Computed values

[r²SCAN+rVV10] single W adatom on Ru(0001) with 0.25 ML Ta substituted into the top layer (remark: the added element's arrangement is assumed): distance to the nearest Ru atom (at the easiest hop's saddle) = 2.21 Å, height above the clean surface's outermost atom (at the easiest hop's saddle) = 1.73 Å, Bader charge (at the easiest hop's saddle) = 0.17 e, magnitude of its Hirshfeld spin moment (at the easiest hop's saddle) = 0.00 μB